DFT results

Compound & Space group & Case & Functional & Remark & Result \\
\hline
BaScB$_{2}$O$_{6}$ & R-3, no. 148 & Si$_\text{B}$, 1-in-8 replacement & r²SCAN & - & density of states within about 0.4 eV of the Fermi level 0.393 states/eV per atom \\
Ti$_{17}$Sn & Pmmm, no. 47 & dopant pair: middle & r²SCAN & - & density of states within about 0.4 eV of the Fermi level 1.025 states/eV per atom; interaction energy of the pair (negative for attraction) -0.001 eV \\
Rh$_{2}$CoCu$_{2}$Al$_{5}$ & Amm2, no. 38 & (010) surface plane, slab thickness = 8.3 Å & PBEsol & - & density of states within about 0.2 eV of the Fermi level 0.423 states/eV per atom; spin polarisation near the Fermi level -1.20 %; largest spin moment on one atom 0.296 μB \\
Nb$_{2}$TiVO$_{8}$ & Imm2, no. 44 & F$_\text{O}$ (site 1 of 4), 1-in-24 replacement & PBEsol & - & density of states within about 0.4 eV of the Fermi level 0.479 states/eV per atom; spin polarisation near the Fermi level 34.94 %; net spin moment of the cell 9.112 μB; largest spin moment on one atom 1.565 μB \\
YCu$_{3}$Al$_{2}$ & Cmcm, no. 63 & - & PBEsol & - & density of states within about 0.4 eV of the Fermi level 0.427 states/eV per atom \\
MoRu$_{2}$Ni$_{2}$ & Fmm2, no. 42 & - & rev-vdW-DF2 & - & density of states within about 0.4 eV of the Fermi level 1.251 states/eV per atom \\
ZrMoO$_{4}$ & Cmmm, no. 65 & - & PBEsol+DMFT & - & largest lasting moment of a d shell in the paramagnet 1.784 μB; largest instantaneous moment of a d shell 2.164 μB \\
Y$_{3}$PdCu$_{2}$ & P4/mmm, no. 123 & - & PBEsol & without LO-TO splitting & top optical phonon 165 cm-1 \\
CuAsF5 & C2/c & sheet, 1 layer & rVV10 & not the ground state & net moment 0.14 μB/atom \\
In3Ga4P5As2 & Cm & neutral F interstitial, 42-atom cell & r2SCAN+D3(BJ)-ATM & doubtful & net spin moment of the cell 0.325 μB; largest spin moment on one atom 0.054 μB \\
Sc$_{6}$SiTe$_{5}$ & C2/m, no. 12 & - & optPBE-vdW & - & density of states within about 0.4 eV of the Fermi level 0.558 states/eV per atom \\
Zr$_{5}$Fe$_{4}$Rh & P4/mmm, no. 123 & (110) surface plane, slab thickness = 6.7 Å & HSE06 & - & theoretical band gap 0.00 eV \\
Tl$_{2}$MnGeCl$_{6}$ & R-3, no. 148 & - & PBEsol & not the ground state & energy of formation -0.98 eV/atom \\
Pt$_{3}$S$_{2}$Se$_{2}$Te$_{2}$ & C2/m, no. 12 & (110) surface plane, slab thickness = 11.0 Å & r²SCAN & - & work function 5.34 eV \\
PtInF6 & P-1 & neutral H interstitial, 32-atom cell & r²SCAN & - & density of states within about 0.4 eV of the Fermi level 0.189 states/eV per atom \\
La$_{4}$YGa$_{5}$ & P4/mmm, no. 123 & (110) surface plane, slab thickness = 10.3 Å & r2SCAN+SOC & - & theoretical band gap 0.00 eV \\
ThCr2Si2-type GdIr$_{2}$Si$_{2}$ & - & (100) surface plane, slab thickness = 6.1 Å & PBEsol & not the ground state & surface energy 2.27 J/m2 \\
FeCuO3 & R-3 & (0001) surface, 18.2 Å film & r²SCAN & not the ground state & surface energy 0.58 J/m2 \\
ordered RbTe0.5Se0.5S2 & P1 & - & WC & doubtful: it includes the strain energy of another functional's geometry & energy of formation -0.53 eV/atom \\
Zn$_{7}$S$_{6}$Se & R3m, no. 160 & V$_\text{S}^{×}$ (site 3 of 6), supercell of 42 atoms & r²SCAN & - & mean outward shift of the defect site's first shell of neighbours -0.263 Å; largest shift of a host atom 0.561 Å \\
ZrTiN & Pmmn, no. 59 & (100) surface plane, slab thickness = 9.5 Å & HSE06 & - & density of states within about 0.2 eV of the Fermi level 0.583 states/eV per atom \\
Y2SeSTe & Imm2 & - & r²SCAN & - & bulk modulus 46 GPa \\
Ru$_{3}$Co$_{2}$Ni$_{2}$ & Cm, no. 8 & (010) surface plane, slab thickness = 5.1 Å & BEEF-vdW & - & density of states within about 0.2 eV of the Fermi level 1.566 states/eV per atom; spin polarisation near the Fermi level -11.16 %; largest spin moment on one atom 1.646 μB \\
Re6Fe6Al3Ga & Fmm2 & - & PET-OMat-S (machine-learned potential) & - & volume 13.5 Å³/atom \\